When cubic Ti-Ru-Pt-Al compound TiRuPtAl (F-43m, #216) is calculated with DFT (LDA), the calculated band gap is 0.00 eV.

When NbPt2 (Immm) (+2% uniaxial strain along [010]) is calculated with HISS, the calculated band gap is 0.00 eV.